Q: What does DFT-r2SCAN give for In5Ga2Sn4 [C2/m]?
A: The nearest neighbours (Ga–Sn) is 2.81 Å, the nearest neighbours (In–Ga) is 3.04 Å and the nearest neighbours (In–In) is 3.08 Å.

Q: What does DFT-r2SCAN give for Ca4CuGa [I422, No. 97]?
A: The nearest neighbours (Ca–Cu) is 3.17 Å and the nearest neighbours (Ca–Ga) is 3.17 Å.

Q: What does DFT-r2SCAN give for TiV2PtN [P4/mmm, No. 123]?
A: The nearest neighbours (V–N) is 1.97 Å, the nearest neighbours (Ti–N) is 2.06 Å and the nearest neighbours (Ti–Pt) is 2.78 Å.

Q: What does r2SCAN+U give for SrLaNiTaO6 [F-43m, No. 216]?
A: The nearest neighbours (Ta–O) is 1.96 Å, the nearest neighbours (Ni–O) is 2.01 Å, the nearest neighbours (La–O) is 2.81 Å and the nearest neighbours (Sr–O) is 2.81 Å.

Task: estimate the DFT-r2SCAN result for InIrO4 [P2/c].
Answer: nearest neighbours (Ir–O) 1.92 Å and nearest neighbours (In–O) 2.12 Å

Task: estimate the DFT-r2SCAN result for Heusler ScNi2Sn [Fm-3m].
Answer: nearest neighbours (Ni–Sn) 2.69 Å and nearest neighbours (Sc–Ni) 2.69 Å

Q: What does DFT-r2SCAN give for rhombohedral TbOF?
A: The nearest neighbours (Tb–O) is 2.27 Å and the nearest neighbours (Tb–F) is 2.43 Å.

Q: What does r2SCAN+U give for La2CoRuO8 [P-1, No. 2]?
A: The nearest neighbours (Ru–O) is 1.77 Å, the nearest neighbours (Co–O) is 1.83 Å and the nearest neighbours (La–O) is 2.42 Å.